Simulation summary

## AlAs, C_i migration, q = -2
HSE results
migration energy (Em) for three-dimensional transport: 1.02 eV

## D0a Ni3Nb(010) slab, NbNi termination above 2 Ni and, on the other side, 2 Ni termination above NbNi
r²SCAN results
mean specific surface energy: 2.80 J/m²
mean direction-averaged surface stress (tensile positive): 2.1 N/m

## Zr2SeS3 (space group C2/m, No. 12), S_i, under the most favorable growth conditions for the defect
r2SCAN+rVV10 with HSE06 band edges results
remark: further charges may be stable
E_form (EF at midgap): 1.39 eV

## InNi2Zr2Sb(001) slab (space group I-42d, No. 122), 2 Ni termination above Zr2InSb
r²SCAN results
work function Φ: 3.88 eV

## AgGeSiP3 (space group Cm, No. 8), Al_Si, under the most favorable growth conditions for the defect
r2SCAN with HSE06 band edges results
formation energy in the 0 charge state with the Fermi level at the valence band maximum: 0.07 eV
formation energy in the -1 charge state with the Fermi level at the valence band maximum: 0.12 eV

## Zr7Ba2O16 (space group R-3, No. 148), Al_Zr, Wyck. 18f, x/a = 0.0, y/b = 0.37, z/c = 0.88
r2SCAN with HSE06 band edges results
remark: further charges may be stable
unpaired electron number in the q = 0 state: 1
unpaired electron number in the q = -1 state: 0.00

## Sr3Sc2O6 (space group I4/mmm), Sr on Sc's site
r2SCAN with HSE06 band edges results
ε(+/0) − Ev: 0.65 eV
donor ionization energy (+/0): 3.40 eV
acceptor ionization energy (0/-): 0.84 eV
Ec − ε(0/-): 3.21 eV

## CaSrSe2 (space group P4/nmm, No. 129), Tm_Ca, under the most favorable growth conditions for the defect
r2SCAN+rVV10 with HSE06 band edges results
remark: further charges may be stable
formation energy in the +1 charge state with the Fermi level at the valence band maximum: -2.49 eV
formation energy in the 0 charge state with the Fermi level at the valence band maximum: 0.46 eV

## PtMoTa6(101) slab (space group I4/mmm, No. 139), half a plane of Pt termination above Ta
r²SCAN results
average surface stress (fxx + fyy)/2 (positive in tension): 3.3 N/m

## Rb3Cu2Cl7 (space group Ccce), (001) surface, ending in 2 Cl over Rb3Cu2Cl3, from the bulk band edges
HSE results
electron affinity (EA): 5.25 eV

## Heusler Ga2RhLi(111) slab, half a plane of Li termination above Ga
r²SCAN results
average surface stress (fxx + fyy)/2 (positive in tension): 2.2 N/m

## CdCu2SiTe2Se2 (space group Fmm2, No. 42), Al_Si, under the most favorable growth conditions for the defect
r2SCAN+rVV10 with HSE06 band edges results
E_form (EF at midgap): 0.25 eV

## Ba4Fe3Se10 (space group P21/c), (010) surface, ending in Se over half a plane of Fe, Se, Se, Ba, Ba and FeSe2
r2SCAN+rVV10 results
offset of the empty surface band minimum below the bulk CBM: 0.39 eV
average surface stress (fxx + fyy)/2 (positive in tension): 0.2 N/m

## BaZn3V2O10H2 (space group R-3m, No. 166), K_Ba, under the most favorable growth conditions for the defect
r2SCAN with HSE06 band edges results
remark: further charges may be stable; By its imaginary polar vibration the perfect crystal would distort at 0 K, and these numbers are for the undistorted form
formation energy in the -1 charge state with the Fermi level at the valence band maximum: 2.12 eV

## ZrBaN2 (space group P4/nmm, No. 129), Zr_Ba
r2SCAN with HSE06 band edges results
remark: further charges may be stable
ε(2+/+) − Ev: 2.05 eV
Ec − ε(2+/+): 0.02 eV
donor ionization energy (+/0): 0.00 eV

## Cu3N (space group Pm-3m, No. 221), Cu_i, chemical potential limit: equilibrium with host decomposition phases
r2SCAN with HSE06 band edges results
E_form (EF at midgap): -0.19 eV